Calculated properties

We ran DFT (r2SCAN) on a random solid solution of (Mg0.619Mn0.381)2Si in Fm-3m and found that its formation energy is -0.13 eV per atom.
When a random solid solution of Cd0.875Zn0.125GeAs2 in I-42d is calculated with r²SCAN+rVV10, the formation energy is -0.14 eV per atom.